Calculated properties

GGA-PBEsol predicts that the LaNiGe2 (001) surface in No. 63 (film thickness 4.2 Å) has a surface formation energy of 1.31 J/m2.
HSE06 gives the Zr3Nb2N5 (100) surface in No. 12 (film thickness 18.4 Å) (remark: doubtful: it includes the strain energy of another functional's geometry) a surface formation energy of 2.50 J/m2.